DFT results

At the BLYP level, Ta3Se4 (P63/m) (remark: doubtful: it includes the strain energy of another functional's geometry) shows a ΔHf of -0.6 eV per atom. According to HSE06+D3(BJ), a neutral Cu interstitial in AgSe2O5 (P-1) (32-atom cell) (remark: doubtful: a label or description may not fit the structure that was computed) has a theoretical largest spacing between adjacent energy levels near the Fermi level of 1.277 eV, a theoretical energy separation between the highest filled and lowest empty states of 1.277 eV, a net spin magnetic moment per cell of 1 μB and a maximum local spin moment of 0.731 μB.